With HSE06 (relaxed in HSE06), we obtain for a water interstitial (H2O or 2 OH) in amorphous In-Ga-Zn oxide of atomic ratio In:Ga:Zn = 4:1:1 (at a site beside a void where it rests at charge 0 as two hydroxyls, with O bonded to In at 2.29 Å, In at 2.30 Å, In at 2.36 Å, and O bonded to In at 2.16 Å, In at 2.26 Å, In at 2.29 Å, Fermi level at the conduction band minimum, against water vapour) (remark: a learned potential made the glass; not checked against measurements, and a related check on crystals missed; without dispersion; one site in one model; includes a lasting rearrangement of the glass) a formation energy in charge state 0 of -1.15 eV. With PBEsol on rescaled r2SCAN geometries, we obtain for a suspended (110)-oriented film, 0.63 nm in thickness, of cubic rhodium aluminide (space group Pm-3m, #221) (slab of 3 atomic layers, ordered Cl adlayer (8 atoms/nm²) on the top surface) (remark: this method missed its lab check on elements' work functions) a work function Φ averaged over both faces of 4.98 eV.